## O vacancy near the amorphous-Al$_2$O$_3$/bixbyite-In$_2$O$_3$(001) interface, distance to interface 2 = 1.9 Å, in a-Al$_2$O$_3$, Al coordination number 3
HISS results
remark: one site in one model; one charge is only metastable; the same calculation in HSE06 missed its lab check
ε(+1/0) relative to the valence band maximum of bixbyite In$_2$O$_3$: 4.59 eV